the gas-phase reaction [Ga(tBu)3]2 → 2 Ga(tBu)3
functional: ωB97M(2)//PBE0-D3(BJ)
remark: the dimer is a loose pair
reaction enthalpy for dissociation at 298 K: 34.9 kJ mol⁻¹

single gas-phase pair of neutral Ca and Ti atoms, zero of energy at infinitely separated atoms, lowest electronic state obtained
functional: scalar-relativistic MP2
remark: not checked against measurements; less sure, as one determinant describes the pair poorly
interaction potential at an internuclear distance of 2 Å: 2.777 eV
interaction potential at an internuclear distance of 2.2 Å: 2.192 eV

gaseous Al(dmae), name: (2-dimethylaminoethoxo)aluminium
functional: binary-encounter-Bethe (BEB) theory on Hartree-Fock orbitals with an ωB97M-V threshold
remark: not checked against measurements
ionization rate constant Kiz for Maxwellian electrons at Te = 2 eV: 1.3e-15 m³/s
ionization rate constant Kiz for Maxwellian electrons at Te = 3 eV: 6.6e-15 m³/s
ionization rate constant Kiz for Maxwellian electrons at Te = 5 eV: 3e-14 m³/s
ionization rate constant Kiz for Maxwellian electrons at Te = 10 eV: 1.3e-13 m³/s

CH3C(CH2)N(a) → CH3C(CH)N(a) + H(a) on the Mo(110) facet
functional: harmonic transition-state theory on rev-vdW-DF2
remark: this method missed its lab check on barriers
200 °C forward rate constant, log10(k/s⁻¹): 9.5
300 °C forward rate constant, log10(k/s⁻¹): 10.2
400 °C forward rate constant, log10(k/s⁻¹): 10.6
300 °C reverse rate constant per site at unit coverages, log10(k/s⁻¹): 5.5